First-principles data

Compound	Case	Functional	Remark	A_iso(⁷⁵As) [MHz]	b(⁷⁵As) (anisotropic hf term, A∥ = a + 2b) [MHz]
ZB gallium arsenide	(B_Ga–As_Ga) defect complex, charge +1, spin 1/2, about Cs symmetry, nucleus: As with 1 B at 2.14 Å and 3 Ga at 2.49 Å, 3.43 Å from the atom with the most spin	DD-PBE0 on HSE06 geometries	the isotropic part lacks core polarization	85.6	5.33